Simulation summary

| compound | system | method | remark | result |
|---|---|---|---|---|
| a 5-atom Zn cluster on bare TiC(100) | lowest form found, unreacted with the surface | GGA-PBEsol | the same calculation in r2SCAN+rVV10 missed its lab check | per-atom dissociation energy of the supported cluster into isolated adatoms 0.85 eV; reaction energy for cluster(N) → cluster(N−1) + isolated adatom, all adsorbed 0.95 eV; formation energy per atom with respect to bulk metal 0.35 eV; cohesive energy per atom of the adsorbed cluster, including its bonding to the surface, vs. free atoms (positive = bound) 1.24 eV; reaction energy for dissociation into adsorbed fragments of 3 and 2 atoms 1.21 eV |
| Mn_6 supported on non-terminated Si(100) with a p(2×2) buckled-dimer structure | putative global minimum, unreacted with the surface | r2SCAN+rVV10 | this method missed its lab check; an atom lies within the surface; the intact adatom is only metastable; the flat form isn't level | per-atom dissociation energy of the supported cluster into isolated adatoms 0.26 eV |
| a 4-atom Zn cluster on bare wurtzite ZnO(10-10) | lowest form found, unreacted with the surface | rev-vdW-DF2 | the same calculation in r2SCAN+rVV10 missed its lab check | per-atom dissociation energy of the supported cluster into isolated adatoms -0.02 eV; reaction energy for cluster(N) → cluster(N−1) + isolated adatom, all adsorbed 0.15 eV; formation energy per atom with respect to bulk metal 0.33 eV; cohesive energy per atom of the adsorbed cluster, including its bonding to the surface, vs. free atoms (positive = bound) 0.77 eV |
| a 3-atom Fe cluster on TiN(111), with a full layer of NH in the places of the next N | lowest form found, unreacted with the surface | r2SCAN+rVV10 | this method missed its lab check; rests on an intact structure that is metastable against reacting with the surface; an idealized termination | per-atom dissociation energy of the supported cluster into isolated adatoms 0.16 eV; reaction energy for cluster(N) → cluster(N−1) + isolated adatom, all adsorbed 0.47 eV; formation energy per atom with respect to bulk metal 1.85 eV; cohesive energy per atom of the adsorbed cluster, including its bonding to the surface, vs. free atoms (positive = bound) 3.03 eV |
| tungsten cluster (n = 3) on a bare monoclinic-phase WO₃(001) substrate | putative global minimum, unreacted with the surface | r2SCAN+rVV10 | this method missed its lab check; may include a change of the surface itself; an atom lies within the surface; includes the cost of raising sunken adatoms to the surface; rests on an intact structure that is metastable against reacting with the surface | per-atom dissociation energy of the supported cluster into isolated adatoms -0.53 eV; reaction energy for cluster(N) → cluster(N−1) + isolated adatom, all adsorbed -0.31 eV |
| a 6-atom Sn cluster on monolayer MoSe2 | lowest form found, unreacted with the surface | r2SCAN+rVV10 | this method missed its lab check | per-atom dissociation energy of the supported cluster into isolated adatoms 1.68 eV; reaction energy for cluster(N) → cluster(N−1) + isolated adatom, all adsorbed 2.39 eV; cohesive energy per atom of the adsorbed cluster, including its bonding to the surface, vs. free atoms (positive = bound) 2.79 eV; reaction energy for dissociation into adsorbed fragments of 4 and 2 atoms 2.88 eV; reaction energy for dissociation into adsorbed fragments of 3 and 3 atoms 3.18 eV |
| 6-atom Nb cluster supported on α-cristobalite SiO₂(101) with a single-silanol density of 4.9 nm⁻² | putative global minimum, unreacted with the surface | HSE06+D3(BJ)//r2SCAN+rVV10 | the same calculation in r2SCAN+rVV10 missed its lab check; rests on an intact structure that is metastable against reacting with the surface | per-atom dissociation energy of the supported cluster into isolated adatoms 2.96 eV; cohesive energy per atom of the adsorbed cluster, including its bonding to the surface, vs. free atoms (positive = bound) 4.02 eV; reaction energy for dissociation into adsorbed fragments of 4 and 2 atoms 5.17 eV |
| In_2/RuO₂(110) (clean surface) | putative global minimum, unreacted with the surface | GGA-PBEsol | the same calculation in r2SCAN+rVV10 missed its lab check; the slab's magnetism may be an artefact | per-atom dissociation energy of the supported cluster into isolated adatoms 0.02 eV; reaction energy for cluster(N) → cluster(N−1) + isolated adatom, all adsorbed 0.04 eV; cohesive energy per atom of the adsorbed cluster, including its bonding to the surface, vs. free atoms (positive = bound) 3.10 eV |
| Zn_5/RuAl(110) (clean surface) | putative global minimum, unreacted with the surface | GGA-PBEsol | the same calculation in r2SCAN+rVV10 missed its lab check | per-atom dissociation energy of the supported cluster into isolated adatoms 0.12 eV; formation energy per atom with respect to bulk metal -0.48 eV; cohesive energy per atom of the adsorbed cluster, including its bonding to the surface, vs. free atoms (positive = bound) 2.06 eV; reaction energy for dissociation into adsorbed fragments of 3 and 2 atoms -0.11 eV |